First-principles data

## fluorinated (-111) surface of monoclinic HfO2 with 18.3 F atoms per nm², C atom (bonded to 3 H and N; one of 6 alike) of intact adsorbed ZrCp(NMe2)3, coverage 0.76 per nm²
HSE06 ΔSCF on r2SCAN+rVV10 geometries results
remark: its lab check passed, but had no case like this; the surface is metastable, as it has a lower form; partly dissociated, with a bond stretched by over 18%; a bond of the surface opens
BE(C 1s) relative to E_vac of the surface prior to adsorption (single-line experimental calibration): 292.30 eV

## low-cristobalite SiO2(101) covered with OCH3 at an areal density of 4.9 nm⁻², C atom (in CH3; bonded to 3 H, and to C of the surface) of reacted GaMe3 (split into C2H6Ga (on O) and C2H6 (with CH3 from the slab, with no bond to the surface)), coverage 0.61 per nm²
HSE06 ΔSCF on r2SCAN+rVV10 geometries results
remark: its lab check passed, but had no case like this; other products may be lower
BE(C 1s) relative to E_vac of the surface prior to adsorption (single-line experimental calibration): 289.38 eV